Computed values

According to RPBE on r²SCAN geometries, Ni migration by the vacancy mechanism in Ru2Al3 in I4/mmm (on Al's site, paired with a vacancy of Al) (remark: not checked against measurements; an upper bound; activation energies built on it missed their lab check) has an activation energy for migration within the (001) plane of 0.81 eV, an upper bound on the migration barrier for three-dimensional diffusion of 2.27 eV and a highest saddle-point energy for solute jumps, relative to the most stable solute–vacancy pair of 0.35 eV.
According to r²SCAN, vacancy-assisted diffusion of substitutional carbon on oxygen sites in MgO (path: the lowest for long-range travel, charge -2) (remark: not checked against measurements) has a migration energy barrier of 4.70 eV.
According to RPBE, diffusion of the interstitial N in bulk RuAl (remark: the same calculation in r2SCAN missed its lab check) has an activation energy for migration of 1.64 eV.
At the r²SCAN level, diffusion of the pair of substitutional As and a vacancy on Si sites along the (101) twin boundary in MnP-type NiSi (remark: not checked against measurements) shows a migration barrier along [010] of 1.22 eV, a migration barrier along [-101] of 1.44 eV, a lowest activation energy for migration along the boundary minus that in the bulk of -0.27 eV and a migration barrier in the easiest direction minus the bulk's, plus the segregation energy of -0.32 eV.
At the PBEsol level, diffusion of the interstitial O along the coincidence interface of Al3Sc(111) with Ru(0001) (3:13 interface supercell, azimuthal rotation 16.1°, misfit strain of 2.7% and 2.7% taken up by Ru) (remark: the same calculation in r2SCAN missed its lab check; an idealized interface) shows a migration barrier along [10-1] of 0.55 eV, a migration barrier along [-12-1] of 0.55 eV, a lowest activation energy for migration along the boundary minus that in the bulk of 0.12 eV and a migration barrier in the easiest direction minus the bulk's, plus the segregation energy of -0.42 eV.
According to PBEsol, diffusion of the pair of substitutional F and a vacancy on N sites in bulk rock-salt TiN (remark: not checked against measurements) has an activation energy for migration of 2.91 eV.
At the RPBE on r²SCAN geometries level, sodium interstitial migration in Ta2C in P-3m1, trigonal (remark: not checked against measurements) shows an activation energy for migration within the (001) plane of 1.81 eV, an upper bound on the migration barrier for three-dimensional diffusion of 4.11 eV and a formation energy of the highest transition state for Na migration, referenced to bulk Na of 10.32 eV.
At the r²SCAN level, vacancy-mediated beryllium diffusion in Os in P63/mmc, hexagonal (substituting for Os, as a complex with a vacant Os site) (remark: not checked against measurements) shows an activation energy for migration in three dimensions of 2.44 eV, a highest saddle-point energy for solute jumps, relative to the most stable solute–vacancy pair of 0.48 eV and an impurity–vacancy binding energy (positive if attractive) of 0.29 eV.
At the PBEsol level, Pt migration by the interstitial mechanism in rutile SnO2 in P42/mnm (path: the lowest for long-range travel along one line, charge +2) (remark: not checked against measurements) shows a migration energy barrier of 1.11 eV, a migration volume (positive if pressure raises the barrier) of -0.7 Å³, a slope of migration energy vs. tensile biaxial strain in the (001) plane of -15 meV/% and a strain sensitivity of the diffusion (migration) barrier, ∂E_m/∂ε, uniaxial stress along [100], tension positive of -3 meV/%.
At the optB86b-vdW on r²SCAN geometries level, vacancy-mediated cobalt diffusion in TiSi in Pnma, orthorhombic (on the Ti site, paired with a V_Ti, axes b < c < a) (remark: not checked against measurements; activation energies built on it missed their lab check) shows a migration energy along [010] of 3.14 eV, an upper bound on the migration barrier for three-dimensional diffusion of 3.60 eV and a highest saddle-point energy for solute jumps, relative to the most stable solute–vacancy pair of 1.35 eV.
At the optB86b-vdW on r²SCAN geometries level, Ag migration by the vacancy mechanism in NbC in Fm-3m (on C's site, paired with a vacancy of C) (remark: not checked against measurements; activation energies built on it missed their lab check) shows an activation energy for migration in three dimensions of 3.10 eV and a highest saddle-point energy for solute jumps, relative to the most stable solute–vacancy pair of 2.96 eV.
At the optB86b-vdW on r²SCAN geometries level, Fe migration by the interstitial mechanism in MoN in Pnma (axes b < c < a) (remark: not checked against measurements; the perfect host can distort, which makes this less sure) shows a migration energy along [010] of 3.85 eV, an upper bound on the migration barrier for three-dimensional diffusion of 4.30 eV and a formation energy of the highest transition state for Fe migration, referenced to bulk Fe of 7.12 eV.
According to optB86b-vdW on r²SCAN geometries, K migration by the vacancy mechanism in MoP in P-6m2 (on Mo's site, paired with a vacancy of Mo) (remark: not checked against measurements; a structure wasn't relaxed in its final electronic state; an upper bound; activation energies built on it missed their lab check) has an activation energy for migration within the (001) plane of 3.88 eV, an upper bound on the migration barrier for three-dimensional diffusion of 5.44 eV and a highest saddle-point energy for solute jumps, relative to the most stable solute–vacancy pair of 0.65 eV.
According to RPBE, diffusion of the Ni vacancy along the coincidence interface of NiAl(110) with O-terminated α-quartz SiO2(0001) (15:8 supercell match, relative rotation 30°, with the strain (2.9% and 0.8%) applied to SiO2) (remark: the same calculation in r2SCAN missed its lab check; an idealized interface) has a migration barrier along [001] of 1.44 eV, a migration barrier along [1-10] of 1.97 eV, a lowest activation energy for migration along the boundary minus that in the bulk of -0.94 eV and a migration barrier in the easiest direction minus the bulk's, plus the segregation energy of -1.99 eV.
According to RPBE on r²SCAN geometries, vacancy-mediated lithium diffusion in TaN in P-62m, hexagonal (substituting for Ta, as a complex with a vacant Ta site) (remark: not checked against measurements; a structure wasn't relaxed in its final electronic state; activation energies built on it missed their lab check) has an activation energy for migration within the (001) plane of 3.84 eV, an upper bound on the migration barrier for three-dimensional diffusion of 4.37 eV and a highest saddle-point energy for solute jumps, relative to the most stable solute–vacancy pair of 1.14 eV.
At the r²SCAN level, gold interstitial migration in Ti3SiC2 in P63/mmc, hexagonal (remark: not checked against measurements) shows an activation energy for migration within the (001) plane of 0.09 eV, an upper bound on the migration barrier for three-dimensional diffusion of 10.15 eV and a formation energy of the highest transition state for Au migration, referenced to bulk Au of 1.42 eV.